Simulation summary

Task: estimate the DFT-r2SCAN result for Ti₂LaSrO₆ (space group No. 121).
Answer: density of electronic states g(E) within roughly 0.2 eV on either side of the Fermi level 0.285 states/eV per atom

Q: What does optB86b-vdW give for Li₃Na₃TePo₂ (space group No. 44) (remark: doubtful: it includes the strain energy of another functional's geometry)?
A: The formation enthalpy is -0.9 eV atom⁻¹.

Task: estimate the r2SCAN+D3(BJ) result for VSn2S3Se3 (space group R3) (+2.4% biaxial strain in the (0001) plane, other dimensions held) (remark: without LO-TO splitting).
Answer: highest optical phonon frequency at Γ 346 cm^-1

Q: What does DFT-PBEsol give for VBi₂SbO₈ (space group No. 82) (at a pressure of 20 GPa)?
A: The theoretical band-gap energy is 1.8 eV.

When unstrained TaB (Cmcm) is measured, the band gap is 0 eV (a metal, no gap).
Q: What does DFT (LDA) give for CrB-type TaB (under +4.5% shear between [100] and [010])?
A: The theoretical band-gap energy is 0.0 eV.

As measured, FeBiO3 (perovskite) has a saturation moment per atom of 0.01 μB (in a saturating field, 5 K, weak ferromagnetism of canted antiferromagnet, epitaxial film, SQUID magnetometry).
Task: estimate the MS-B86bl result for rhombohedral FeBiO₃ (space group No. 161) (+2% equibiaxial strain in (101̄0), other strain components zero).
Answer: net magnetization 0.0 μB/atom

Task: estimate the DFT-r2SCAN result for Ni₂Zr₂GeSi (space group No. 99) (cell parameters taken from Nb₂Ni₂GeSi).
Answer: mean nearest-neighbour (NN) spacing 2.423 angstrom and average distance from the Zr site to its 13 nearest neighbors 2.902 angstrom

Q: What does B3LYP give for Fe₂SnI₆ (space group No. 12)?
A: The theoretical band-gap energy is 1.9 eV.